{"formula": "MnCo4Ni4", "sg": "I4/mmm", "xc": "PBEsol", "lowest q = 0 optical phonon frequency ν_opt (minus sign if imaginary) [cm^-1]": 174.1}
{"formula": "Mn₂AlGaN", "sg": "P4/mmm", "xc": "rSCAN", "magnetization M [μB per atom]": 1.20}
{"formula": "ordered Zr₀.₅Ti₀.₅Se₁.₅Te₀.₅", "sg": "Cm", "xc": "r2SCAN+rVV10", "volume per atom [Å^3/atom]": 25.4}
{"formula": "Ta₂Au", "sg": "Fmmm", "xc": "HSE06", "calculated energy band gap [eV]": 0.00}
{"formula": "Mn₂B₂Ge", "sg": "Cmmm", "xc": "r²SCAN", "remark": "doubtful: it includes the strain energy of another functional's geometry", "formation energy from the elements [eV/atom]": 0.01}
{"formula": "Rb2NbBr2I4", "sg": "C2/m", "case": "+1.5% uniaxial strain along [100]", "xc": "r²SCAN", "density of states N(E) averaged over approximately E_F ± 0.2 eV [states/eV per atom]": 1.028}
{"formula": "Zn3BN3", "sg": "P4/mmm", "xc": "SevenNet-l3i5 (machine-learned potential)", "lowest q = 0 optical phonon frequency ν_opt (minus sign if imaginary) [cm^-1]": -41.32}
{"formula": "Ca2Pt2Al", "sg": "Immm", "case": "+1.5% uniaxial strain along [001], other dimensions held", "xc": "BLYP", "density of states N(E) averaged over approximately E_F ± 0.2 eV [states/eV per atom]": 0.435, "strain energy E_s [meV per atom]": 1.670, "longitudinal stress in uniaxial tension (+) or compression (−) [GPa]": 1.422}